{"formula": "La3IrAl3Ge2", "sg": "P-62m", "xc": "r²SCAN", "La 5d electron count per atom (filled states)": 2.2, "occupied La 5d band center relative to the Fermi level [eV]": -2.56, "La 4f electron count per atom (filled states)": 0.2, "occupied La 4f band center relative to the Fermi level [eV]": -1.95, "Ir 5d electron count per atom (filled states)": 8.0, "occupied Ir 5d band center relative to the Fermi level [eV]": -2.98}
{"formula": "BaIn2Sn", "sg": "P21/m", "xc": "r²SCAN", "Sn 5s electron count per atom (filled states)": 1.4, "occupied Sn 5s band center relative to the Fermi level [eV]": -7.62, "Sn 5p electron count per atom (filled states)": 3.0, "occupied Sn 5p band center relative to the Fermi level [eV]": -2.89}
{"formula": "Y2IrGe", "sg": "P21/m", "xc": "r²SCAN", "Y 4d electron count per atom (filled states)": 2.0, "occupied Y 4d band center relative to the Fermi level [eV]": -2.06, "Ir 5d electron count per atom (filled states)": 8.1, "occupied Ir 5d band center relative to the Fermi level [eV]": -2.41, "Ge 4s electron count per atom (filled states)": 1.4, "occupied Ge 4s band center relative to the Fermi level [eV]": -8.59}
{"formula": "LaIr2Zn9", "sg": "I41/amd", "xc": "r²SCAN", "Zn 3d electron count per atom (filled states)": 10, "occupied Zn 3d band center relative to the Fermi level [eV]": -7.50}
{"formula": "Pr6Si4S17", "sg": "P-1", "xc": "r²SCAN", "Pr 5d electron count per atom (filled states)": 1.7, "Si 3p electron count per atom (filled states)": 2.2, "S 3p electron count per atom (filled states)": 4.7, "occupied S 3p band centre relative to the VBM [eV]": -2.06}
{"formula": "Li2TlBi", "sg": "Fm-3m", "xc": "r²SCAN", "Bi 6p electron count per atom (filled states)": 3.9, "occupied Bi 6p band centre relative to the VBM [eV]": -1.89}
{"formula": "C15H21BrO", "sg": "P21", "xc": "r²SCAN+rVV10", "Br 4p electron count per atom (filled states)": 5.1, "occupied Br 4p band centre relative to the VBM [eV]": -1.76}
{"formula": "LaMgPt", "sg": "P21/m", "xc": "r²SCAN", "La 5d electron count per atom (filled states)": 2.4, "occupied La 5d band center relative to the Fermi level [eV]": -2.43, "La 4f electron count per atom (filled states)": 0.2, "occupied La 4f band center relative to the Fermi level [eV]": -2.08, "Pt 5d electron count per atom (filled states)": 9.1, "occupied Pt 5d band center relative to the Fermi level [eV]": -3.47}
{"formula": "RhPdGa", "sg": "I4mm", "xc": "r²SCAN", "Ga 4p electron count per atom (filled states)": 2.0, "occupied Ga 4p band center relative to the Fermi level [eV]": -4.30}
{"formula": "Y5RhTe4", "sg": "I4/mmm", "xc": "r²SCAN+rVV10", "Te 5p electron count per atom (filled states)": 4.5, "occupied Te 5p band center relative to the Fermi level [eV]": -4.16}
{"formula": "LaCu2ScO2Se2", "sg": "P4mm", "xc": "r²SCAN", "Sc 3d electron count per atom (filled states)": 1.2, "occupied Sc 3d band centre relative to the VBM [eV]": -4.53, "O 2p electron count per atom (filled states)": 4.8, "occupied O 2p band centre relative to the VBM [eV]": -4.34, "Se 4p electron count per atom (filled states)": 4.8, "occupied Se 4p band centre relative to the VBM [eV]": -3.68}
{"formula": "SnIrS4", "sg": "C2/m", "xc": "r²SCAN+rVV10", "Sn 5s electron count per atom (filled states)": 1.3, "occupied Sn 5s band center relative to the Fermi level [eV]": -7.43, "Sn 5p electron count per atom (filled states)": 1.9, "Ir 5d electron count per atom (filled states)": 7.4, "occupied Ir 5d band center relative to the Fermi level [eV]": -2.79, "S 3p electron count per atom (filled states)": 4.4}
{"formula": "YRhIrGe2", "sg": "I-4m2", "xc": "r²SCAN", "Y 4d electron count per atom (filled states)": 2.0, "occupied Y 4d band center relative to the Fermi level [eV]": -2.98, "Rh 4d electron count per atom (filled states)": 8.4, "occupied Rh 4d band center relative to the Fermi level [eV]": -3.24, "Ir 5d electron count per atom (filled states)": 8.1, "occupied Ir 5d band center relative to the Fermi level [eV]": -3.47}
{"formula": "La2IrAgAu", "sg": "P4/nmm", "xc": "r²SCAN", "Ag 4d electron count per atom (filled states)": 9.8, "occupied Ag 4d band center relative to the Fermi level [eV]": -4.85, "Au 5d electron count per atom (filled states)": 9.6, "occupied Au 5d band center relative to the Fermi level [eV]": -4.99}
{"formula": "Au3Sn2", "sg": "Fdd2", "xc": "r²SCAN", "Au 5d electron count per atom (filled states)": 9.7, "occupied Au 5d band center relative to the Fermi level [eV]": -4.79, "Sn 5s electron count per atom (filled states)": 1.8, "occupied Sn 5s band center relative to the Fermi level [eV]": -6.87, "Sn 5p electron count per atom (filled states)": 2.5, "occupied Sn 5p band center relative to the Fermi level [eV]": -3.82}
{"formula": "Ca2Rh4ZnAs3", "sg": "P-4m2", "xc": "r²SCAN", "Rh 4d electron count per atom (filled states)": 8.5, "occupied Rh 4d band center relative to the Fermi level [eV]": -2.79, "Zn 3d electron count per atom (filled states)": 10, "occupied Zn 3d band center relative to the Fermi level [eV]": -7.50, "As 4s electron count per atom (filled states)": 1.6, "occupied As 4s band center relative to the Fermi level [eV]": -12.10}
{"formula": "Tl4Pu3TiS8", "sg": "R-3m", "xc": "r²SCAN+rVV10", "Ti 3d electron count per atom (filled states)": 2.6, "occupied Ti 3d band centre relative to the VBM [eV]": -2.44, "S 3p electron count per atom (filled states)": 4.5, "occupied S 3p band centre relative to the VBM [eV]": -3.33}
{"formula": "VCrIr6", "sg": "P-6m2", "xc": "r²SCAN", "V 3d electron count per atom (filled states)": 3.9, "occupied V 3d band center relative to the Fermi level [eV]": -2.62, "Cr 3d electron count per atom (filled states)": 5.1, "occupied Cr 3d band center relative to the Fermi level [eV]": -2.61, "Ir 5d electron count per atom (filled states)": 7.8, "occupied Ir 5d band center relative to the Fermi level [eV]": -3.95}
{"formula": "YAg2InS4", "sg": "Imma", "xc": "r²SCAN", "S 3p electron count per atom (filled states)": 4.8, "occupied S 3p band centre relative to the VBM [eV]": -2.71}
{"formula": "Li3Dy2HoSe6", "sg": "C2/m", "xc": "r²SCAN", "Dy 5d electron count per atom (filled states)": 1.8, "Ho 5d electron count per atom (filled states)": 1.8, "Se 4p electron count per atom (filled states)": 4.9, "occupied Se 4p band centre relative to the VBM [eV]": -1.89}
{"formula": "Mn3Bi2Se2", "sg": "C2/m", "xc": "r²SCAN", "Mn 3d electron count per atom (filled states)": 5.5, "occupied Mn 3d band center relative to the Fermi level [eV]": -3.72, "Bi 6s electron count per atom (filled states)": 1.9, "occupied Bi 6s band center relative to the Fermi level [eV]": -11.28, "Bi 6p electron count per atom (filled states)": 3.6, "occupied Bi 6p band center relative to the Fermi level [eV]": -2.92}
{"formula": "Hf3CoNi2Al3", "sg": "P-62m", "xc": "r²SCAN", "Hf 5d electron count per atom (filled states)": 3.1, "occupied Hf 5d band center relative to the Fermi level [eV]": -2.48, "Co 3d electron count per atom (filled states)": 8.1, "occupied Co 3d band center relative to the Fermi level [eV]": -1.61, "Ni 3d electron count per atom (filled states)": 8.8, "occupied Ni 3d band center relative to the Fermi level [eV]": -2.45}
{"formula": "C18H12CuKN2O2", "sg": "P-1", "xc": "r²SCAN+rVV10", "O 2p electron count per atom (filled states)": 4.8, "occupied O 2p band centre relative to the VBM [eV]": -4.23, "N 2p electron count per atom (filled states)": 3.3, "occupied N 2p band centre relative to the VBM [eV]": -5.76, "H 1s electron count per atom (filled states)": 0.6, "occupied H 1s band centre relative to the VBM [eV]": -6.90}
{"formula": "CaLaAuIn", "sg": "F-43m", "xc": "r²SCAN", "In 5s electron count per atom (filled states)": 1.4, "occupied In 5s band center relative to the Fermi level [eV]": -5.32, "In 5p electron count per atom (filled states)": 2.6, "occupied In 5p band center relative to the Fermi level [eV]": -1.27}
{"formula": "Ta5NiRu6", "sg": "Immm", "xc": "r²SCAN", "Ta 5d electron count per atom (filled states)": 3.7, "occupied Ta 5d band center relative to the Fermi level [eV]": -3.72, "Ni 3d electron count per atom (filled states)": 8.8, "occupied Ni 3d band center relative to the Fermi level [eV]": -1.63, "Ru 4d electron count per atom (filled states)": 7.3, "occupied Ru 4d band center relative to the Fermi level [eV]": -3.44}
{"formula": "La8Co3Rh", "sg": "Cm", "xc": "r²SCAN", "Rh 4d electron count per atom (filled states)": 8.3, "occupied Rh 4d band center relative to the Fermi level [eV]": -3.05}
{"formula": "monoclinic double perovskite Sr2LuTaO6", "xc": "r²SCAN", "Lu 5d electron count per atom (filled states)": 1.3, "occupied Lu 5d band centre relative to the VBM [eV]": -2.49, "Lu 4f electron count per atom (filled states)": 14, "occupied Lu 4f band centre relative to the VBM [eV]": -1.27, "Ta 5d electron count per atom (filled states)": 2.4, "occupied Ta 5d band centre relative to the VBM [eV]": -3.40}
{"formula": "Sc5PdCu4", "sg": "P4/mmm", "xc": "r²SCAN", "Sc 3d electron count per atom (filled states)": 1.9, "occupied Sc 3d band center relative to the Fermi level [eV]": -1.99, "Pd 4d electron count per atom (filled states)": 9.3, "occupied Pd 4d band center relative to the Fermi level [eV]": -3.68, "Cu 3d electron count per atom (filled states)": 9.7, "occupied Cu 3d band center relative to the Fermi level [eV]": -3.36}
{"formula": "SrNiIrGe2", "sg": "I-4m2", "xc": "r²SCAN", "Ni 3d electron count per atom (filled states)": 8.9, "occupied Ni 3d band center relative to the Fermi level [eV]": -2.29, "Ir 5d electron count per atom (filled states)": 8.2, "occupied Ir 5d band center relative to the Fermi level [eV]": -3.30, "Ge 4s electron count per atom (filled states)": 1.5, "occupied Ge 4s band center relative to the Fermi level [eV]": -9.27}
{"formula": "BaCaFeF7", "sg": "P2/c", "xc": "r²SCAN+U", "Ba 5p electron count per atom (filled states)": 6.0, "occupied Ba 5p band centre relative to the VBM [eV]": -9.03, "Fe 3d electron count per atom (filled states)": 5.5, "occupied Fe 3d band centre relative to the VBM [eV]": -5.01, "F 2p electron count per atom (filled states)": 5.8, "occupied F 2p band centre relative to the VBM [eV]": -2.01}
{"formula": "BaSrAg10", "sg": "Pmmm", "xc": "r²SCAN", "Ba 5p electron count per atom (filled states)": 6.0, "occupied Ba 5p band center relative to the Fermi level [eV]": -14.17, "Ag 4d electron count per atom (filled states)": 9.9, "occupied Ag 4d band center relative to the Fermi level [eV]": -4.92}
{"formula": "Pd5P", "sg": "C2/m", "xc": "r²SCAN", "Pd 4d electron count per atom (filled states)": 9.2, "occupied Pd 4d band center relative to the Fermi level [eV]": -2.83, "P 3p electron count per atom (filled states)": 3.3, "occupied P 3p band center relative to the Fermi level [eV]": -5.66}